zinc-blende InP, substitutional gallium on the phosphorus site, charge +4, atom: In with 3 P at 2.49 to 2.55 Å and 1 Ga at 3.07 Å, 3.0 Å from the defect / r2SCAN ΔSCF (remark: such values missed their lab check, which had only other elements; one k-point can split like atoms by about 0.3 eV) / In 3d core-level shift relative to the perfect crystal: 1.34 eV / initial-state In 3d binding-energy shift with respect to the pristine crystal: 1.48 eV / final-state term of the In 3d CLS (referenced to the defect-free bulk): -0.14 eV
elementary step SiCH3* → CH3* + Si* on the Al/Cu-terminated η2-CuAl(001) surface, with cell axes ordered b < c < a / rev-vdW-DF2 / breaking C-Si bond distance at the TS: 2.40 Å / abs(ν_imag) at the TS, rigid slab: 216 cm-1 / transition-state net Bader charge of the adsorbate: -1.25 e / change in forward activation energy on including zero-point energy: -0.05 eV
clean Mo(110) single-crystal surface, ordered monolayer of the alcohol C10H5F17O (R-OH → RO* + ½ H2, R = 1H,1H,2H,2H-perfluorodecyl), 2.86 molecules/nm², 1 per cell / rev-vdW-DF2 / number of gauche defects in the tails: 0 per cell / average number of bonds formed with the substrate: 3 per molecule / avg. bond length, adsorbate O to substrate Mo: 2.21 Å
AlH(CH3)2 adsorbed on Al-terminated NiAl(100) / rev-vdW-DF2 (remark: this method missed its lab check on binding energies; some starts fell apart, so it may be short-lived) / harmonic Gibbs free energy of adsorption at 10 Pa and 200 °C: -0.82 eV / harmonic Gibbs free energy of adsorption at 10 Pa and 300 °C: -0.55 eV / harmonic Gibbs free energy of adsorption at 10 Pa and 400 °C: -0.28 eV
monoclinic HfO2, substitutional calcium on the hafnium site adjacent to substitutional aluminum on the hafnium site, charge -3, atom: Ca with 7 O at 2.21 to 2.48 Å, part of the defect / HSE06 ΔSCF on r2SCAN geometries (remark: such values missed their lab check, which had only other elements) / Ca 2p core-level binding energy shift relative to substitutional Ca on the Hf site in charge state -2: 0.13 eV
amorphous mixed oxide of indium, gallium and zinc in the atomic proportions 1:3:6, O atom (bonded to 2 Ga and 1 Zn; 3.94 Å from the defect) at an O vacancy (charge 0; the missing O was bonded to 1 In, 1 Ga and 2 Zn; nearest metals Zn at 1.6 Å, Zn at 1.7 Å, In at 2.2 Å, Ga at 2.4 Å and Zn at 2.8 Å) / LAK on r2SCAN geometries (remark: such values missed their lab check; a learned potential made the glass) / ¹⁷O quadrupole coupling constant (C_Q): 4.31 MHz
AlRu (space group Pm-3m, No. 221), substitutional indium on the ruthenium site / optB86b-vdW on r2SCAN geometries (remark: not checked against measurements) / heat of solution of indium (references: bulk In and bulk Ru): 1.14 eV
InAl3As4 (space group P-43m), Ba on In's site, an ordered alloy / DD-RSH-CAM / nearest-neighbour Ba–As distance, charge state +2: 3.02 Å / barium displacement from the lattice site in the +2 charge state: 0.90 Å / nearest-neighbour Ba–As distance, charge state +1: 2.92 Å / barium displacement from the lattice site in the +1 charge state: 0.87 Å / nearest-neighbour Ba–As distance, charge state 0: 2.92 Å / barium displacement from the lattice site in the 0 charge state: 0.73 Å
thermal ALD of Ru on Ru(10-11) from Ru(acac)3, then O3, doses: 10 Pa for 2 s then 100 Pa for 10 s, with 5 s purges, acac: acetylacetonate / a mean-field microkinetic model on RPBE//rev-vdW-DF2 (worse than guessing on published processes) (remark: this model missed its lab check; the precursor already loosens a ligand as it lands; the model has no sink for the precursor's carbon, so any that stays limits growth; saturation is unsure, as dense layers rebuild the surface; no growth of Ru, with solid RuO2 favoured; that may be false, as this functional puts deposition too far uphill) / net per-cycle Ru growth at 100 °C: 0.00 atoms/nm²
Ru diffusion along the Σ7 (321)[-111] symmetric tilt grain boundary in fcc Rh / RPBE (remark: the same calculation in r2SCAN missed its lab check) / excess energy of Ru on a substitutional site over the most favorable Ru configuration there: 0.00 eV / ΔE(Ru_Rh–V_Rh) vs. the lowest-energy Ru configuration there: 0.90 eV / ΔE_int for Ru (interstitial or interstitialcy, relative to the most stable Ru state there): 1.47 eV
AlGa3P4 (space group P-43m, No. 215), substitutional lithium on the gallium site, alloy with ordered site occupancies / r2SCAN with HSE06 band edges (remark: a further charge may be stable) / most positive thermodynamically stable charge state: 0.00 e / lowest stable charge state: -2 e
HfZrO4 (space group Pc), Ti on Hf's site next to interstitial H, polar orthorhombic phase, Hf and Zr in alternate (001) planes, charge -3, spin 1, about C1 symmetry, nucleus: Ti with 7 O at 2.18 to 2.42 Å, part of the defect and with the most spin / HSE06 (remark: transition-metal guests' couplings missed their lab check; the orbital term is left out, and may be large) / A_dip(⁴⁷Ti) (A∥ = A_iso + 2A_dip): -2.00 MHz